First-principles data

We ran r2SCAN with HSE06 band edges on a Sc_Zn center in wurtzite ZnO in P63mc (μ_i = μ_i(pure element) for every species) (remark: not checked against measurements) and found that its defect formation enthalpy with the Fermi energy at midgap is -5.35 eV and its energetically most favorable charge state, Fermi level halfway between VBM and CBM is 1 e.

When Y on Al's site in zinc-blende AlP in F-43m (with the pure elements as reservoirs) is calculated with HSE06 (remark: a hybrid suits this metal reservoir poorly; not checked against measurements), the defect formation enthalpy with the Fermi energy at midgap is 0.06 eV, the energetically most favorable charge state, Fermi level halfway between VBM and CBM is 0.00 e and the energy of formation for net charge 0 with the electron chemical potential at the VBM is 0.06 eV.

When a Sc_Hf center in HfO2 in P42/nmc (μ_i = μ_i(pure element) for every species) is calculated with r2SCAN with HSE06 band edges (remark: not checked against measurements), the defect formation enthalpy with the Fermi energy at midgap is 0.57 eV and the energetically most favorable charge state, Fermi level halfway between VBM and CBM is -1 e.

When N on As's site in CuAu-ordered GaAlAs2 in P-4m2 (an ordered alloy, with the pure elements as reservoirs) is calculated with rev-vdW-DF2 with HSE06 band edges (remark: not checked against measurements), the defect formation enthalpy with the Fermi energy at midgap is 0.18 eV and the energetically most favorable charge state, Fermi level halfway between VBM and CBM is 0.00 e.

We ran rev-vdW-DF2 with HSE06 band edges on Er on B's site in h-BN in P63/mmc (with the pure elements as reservoirs) (remark: not converged with the cell's size; the guest's 4f shell is frozen; not checked against measurements) and found that its defect formation enthalpy with the Fermi energy at midgap is 3.45 eV and its energetically most favorable charge state, Fermi level halfway between VBM and CBM is 0.00 e.

We ran r2SCAN with HSE06 band edges on a B_i center in B-Nb2O5 (μ_i = μ_i(pure element) for every species) (remark: a lower state may be missing; not checked against measurements) and found that its defect formation enthalpy with the Fermi energy at midgap is -4.67 eV and its energetically most favorable charge state, Fermi level halfway between VBM and CBM is 3 e.

We ran rev-vdW-DF2 with HSE06 band edges on a Ni_i center in 4H-SiC (μ_i = μ_i(pure element) for every species) (remark: a lower state may be missing; not checked against measurements) and found that its defect formation enthalpy with the Fermi energy at midgap is 3.74 eV and its energetically most favorable charge state, Fermi level halfway between VBM and CBM is 0.00 e.

When interstitial Pd in Si2ON2 in Cmc21 (with the pure elements as reservoirs) is calculated with rev-vdW-DF2 with HSE06 band edges (remark: a lower state may be missing; not checked against measurements), the defect formation enthalpy with the Fermi energy at midgap is 2.77 eV and the energetically most favorable charge state, Fermi level halfway between VBM and CBM is 0.00 e.

When a C_N center in alpha-GaN (μ_i = μ_i(pure element) for every species) is calculated with rev-vdW-DF2 with HSE06 band edges (remark: not checked against measurements), the defect formation enthalpy with the Fermi energy at midgap is 3.15 eV and the energetically most favorable charge state, Fermi level halfway between VBM and CBM is -1 e.

When an Ag_i center in zinc-blende GaAs in F-43m (μ_i = μ_i(pure element) for every species) is calculated with rev-vdW-DF2 with HSE06 band edges (remark: a lower state may be missing; not checked against measurements), the defect formation enthalpy with the Fermi energy at midgap is 2.09 eV and the energetically most favorable charge state, Fermi level halfway between VBM and CBM is 1 e.

We ran HSE06 on an Ag_Ga center in ZnInGaO4 in R3m (μ_i = μ_i(pure element) for every species) (remark: not checked against measurements) and found that its defect formation enthalpy with the Fermi energy at midgap is 6.23 eV, its energetically most favorable charge state, Fermi level halfway between VBM and CBM is 0.00 e, its energy of formation for net charge 0 with the electron chemical potential at the VBM is 6.23 eV and its energy of formation for net charge -1 with the electron chemical potential at the VBM is 7.97 eV.

When interstitial H in bixbyite In2O3 in Ia-3 (with the pure elements as reservoirs) is calculated with rev-vdW-DF2 with HSE06 band edges (remark: a lower state may be missing; not checked against measurements), the defect formation enthalpy with the Fermi energy at midgap is -1.20 eV and the energetically most favorable charge state, Fermi level halfway between VBM and CBM is 1 e.

We ran r2SCAN+rVV10 with HSE06 band edges on a Li_i center in alpha-SnO (μ_i = μ_i(pure element) for every species) (remark: an unsure finite-size correction; a lower state may be missing; not checked against measurements) and found that its defect formation enthalpy with the Fermi energy at midgap is 0.01 eV and its energetically most favorable charge state, Fermi level halfway between VBM and CBM is 1 e.

We ran rev-vdW-DF2 with HSE06 band edges on a Cu_Si center in alpha-quartz SiO2 (μ_i = μ_i(pure element) for every species) (remark: not checked against measurements) and found that its defect formation enthalpy with the Fermi energy at midgap is 9.05 eV and its energetically most favorable charge state, Fermi level halfway between VBM and CBM is -1 e.

We ran r2SCAN with HSE06 band edges on Sr on Si's site in beta-Si3N4 in P63/m (with the pure elements as reservoirs) (remark: not converged with the cell's size; not checked against measurements) and found that its defect formation enthalpy with the Fermi energy at midgap is 4.58 eV and its energetically most favorable charge state, Fermi level halfway between VBM and CBM is -2 e.

When a P_S center in 1T-HfS2 in P-3m1 (μ_i = μ_i(pure element) for every species) is calculated with rev-vdW-DF2 with HSE06 band edges (remark: not checked against measurements), the defect formation enthalpy with the Fermi energy at midgap is 2.37 eV and the energetically most favorable charge state, Fermi level halfway between VBM and CBM is -1 e.

We ran HSE06 on P on O's site in β-Ga2O3 in C2/m (on the 4i site with 3 Ga neighbours at a mean 1.87 Å, with the pure elements as reservoirs) (remark: not checked against measurements) and found that its defect formation enthalpy with the Fermi energy at midgap is 4.84 eV, its energetically most favorable charge state, Fermi level halfway between VBM and CBM is 1 e, its energy of formation for net charge +1 with the electron chemical potential at the VBM is 2.73 eV and its energy of formation for net charge -1 with the electron chemical potential at the VBM is 10.17 eV.

We ran r2SCAN with HSE06 band edges on interstitial P in zinc-blende CdS in F-43m (with the pure elements as reservoirs) (remark: a lower state may be missing; not checked against measurements) and found that its defect formation enthalpy with the Fermi energy at midgap is 2.58 eV and its energetically most favorable charge state, Fermi level halfway between VBM and CBM is 1 e.

We ran HSE06 on Ta on Ge's site in GeSi3 in P-4m2 (an ordered alloy, with the pure elements as reservoirs) (remark: a hybrid suits this metal reservoir poorly; not checked against measurements) and found that its defect formation enthalpy with the Fermi energy at midgap is 3.48 eV, its energetically most favorable charge state, Fermi level halfway between VBM and CBM is 0.00 e, its energy of formation for net charge +1 with the electron chemical potential at the VBM is 3.26 eV, its energy of formation for net charge 0 with the electron chemical potential at the VBM is 3.48 eV and its energy of formation for net charge -1 with the electron chemical potential at the VBM is 4.13 eV.

When a Ga_Y center in cubic Y2O3 (8a site, 6-fold coordinated by O, average neighbour distance 2.28 Å, with elemental reservoirs) is calculated with HSE06 (remark: a hybrid suits this metal reservoir poorly; not checked against measurements), the defect formation enthalpy with the Fermi energy at midgap is 5.75 eV, the energetically most favorable charge state, Fermi level halfway between VBM and CBM is 0.00 e, the energy of formation for net charge 0 with the electron chemical potential at the VBM is 5.75 eV and the energy of formation for net charge -2 with the electron chemical potential at the VBM is 14.99 eV.

When a Sb_Si center in β-MoSi2 (μ_i = μ_i(pure element) for every species) is calculated with HSE06 (remark: an unsure finite-size correction; not checked against measurements), the defect formation enthalpy with the Fermi energy at midgap is 2.88 eV, the energetically most favorable charge state, Fermi level halfway between VBM and CBM is 1 e and the energy of formation for net charge +1 with the electron chemical potential at the VBM is 2.62 eV.

When interstitial W in rhombohedral Sb2Te3 in R-3m (with the pure elements as reservoirs) is calculated with rev-vdW-DF2 with HSE06 band edges (remark: an unsure finite-size correction; a lower state may be missing; not checked against measurements), the defect formation enthalpy with the Fermi energy at midgap is 3.07 eV and the energetically most favorable charge state, Fermi level halfway between VBM and CBM is 2 e.

We ran HSE06 on a Zn_i center in alpha-AlF3 in R-3c (μ_i = μ_i(pure element) for every species) (remark: a lower state may be missing; not checked against measurements) and found that its defect formation enthalpy with the Fermi energy at midgap is 2.06 eV, its energetically most favorable charge state, Fermi level halfway between VBM and CBM is 2 e, its energy of formation for net charge +2 with the electron chemical potential at the VBM is -8.48 eV, its energy of formation for net charge +1 with the electron chemical potential at the VBM is -2.01 eV and its energy of formation for net charge 0 with the electron chemical potential at the VBM is 5.33 eV.

When Fe on Ge's site in diamond-cubic Ge in Fd-3m (with the pure elements as reservoirs) is calculated with HSE06 (remark: an unsure finite-size correction; a hybrid suits this metal reservoir poorly; not checked against measurements), the defect formation enthalpy with the Fermi energy at midgap is 1.74 eV, the energetically most favorable charge state, Fermi level halfway between VBM and CBM is -1 e, the energy of formation for net charge 0 with the electron chemical potential at the VBM is 1.89 eV, the energy of formation for net charge -1 with the electron chemical potential at the VBM is 2.12 eV and the energy of formation for net charge -2 with the electron chemical potential at the VBM is 2.78 eV.

When an Y_Ge center in α-GeTe in R3m (μ_i = μ_i(pure element) for every species) is calculated with r2SCAN+rVV10 with HSE06 band edges (remark: not checked against measurements), the defect formation enthalpy with the Fermi energy at midgap is -3.04 eV and the energetically most favorable charge state, Fermi level halfway between VBM and CBM is 1 e.

When a Pd_i center in 2H-MoS2 in P63/mmc (μ_i = μ_i(pure element) for every species) is calculated with rev-vdW-DF2 with HSE06 band edges (remark: a lower state may be missing; not checked against measurements), the defect formation enthalpy with the Fermi energy at midgap is 1.22 eV and the energetically most favorable charge state, Fermi level halfway between VBM and CBM is 0.00 e.

We ran HSE06 on Ag on Ge's site in zinc-blende GeSi in F-43m (with the pure elements as reservoirs) (remark: not checked against measurements) and found that its defect formation enthalpy with the Fermi energy at midgap is 2.85 eV, its energetically most favorable charge state, Fermi level halfway between VBM and CBM is -1 e, its energy of formation for net charge +1 with the electron chemical potential at the VBM is 2.71 eV, its energy of formation for net charge 0 with the electron chemical potential at the VBM is 2.88 eV, its energy of formation for net charge -1 with the electron chemical potential at the VBM is 3.40 eV and its energy of formation for net charge -2 with the electron chemical potential at the VBM is 4.30 eV.

We ran r2SCAN+rVV10 with HSE06 band edges on a H_As center in In3AlAs4 in P-43m (ordered compound, μ_i set to the pure elements) (remark: not checked against measurements) and found that its defect formation enthalpy with the Fermi energy at midgap is 2.58 eV and its energetically most favorable charge state, Fermi level halfway between VBM and CBM is 0.00 e.

When an Ag_Al center in zinc-blende AlAs in F-43m (μ_i = μ_i(pure element) for every species) is calculated with HSE06 (remark: not checked against measurements), the defect formation enthalpy with the Fermi energy at midgap is 3.00 eV, the energetically most favorable charge state, Fermi level halfway between VBM and CBM is -1 e, the energy of formation for net charge 0 with the electron chemical potential at the VBM is 3.29 eV, the energy of formation for net charge -1 with the electron chemical potential at the VBM is 4.05 eV and the energy of formation for net charge -2 with the electron chemical potential at the VBM is 5.15 eV.

We ran r2SCAN with HSE06 band edges on a Mo_Ta center in ferroelectric LiTaO3 (μ_i = μ_i(pure element) for every species) (remark: not checked against measurements) and found that its defect formation enthalpy with the Fermi energy at midgap is 3.32 eV and its energetically most favorable charge state, Fermi level halfway between VBM and CBM is 1 e.

When interstitial As in monoclinic ZrO2 in P21/c (with the pure elements as reservoirs) is calculated with HSE06 (remark: a lower state may be missing; not checked against measurements), the defect formation enthalpy with the Fermi energy at midgap is 3.38 eV, the energetically most favorable charge state, Fermi level halfway between VBM and CBM is 3 e, the energy of formation for net charge +3 with the electron chemical potential at the VBM is -4.53 eV, the energy of formation for net charge +1 with the electron chemical potential at the VBM is 1.72 eV, the energy of formation for net charge -1 with the electron chemical potential at the VBM is 9.96 eV and the energy of formation for net charge -3 with the electron chemical potential at the VBM is 18.57 eV.

We ran r2SCAN with HSE06 band edges on a Fe_B center in zinc-blende BP (μ_i = μ_i(pure element) for every species) (remark: not checked against measurements) and found that its defect formation enthalpy with the Fermi energy at midgap is 3.12 eV and its energetically most favorable charge state, Fermi level halfway between VBM and CBM is 0.00 e.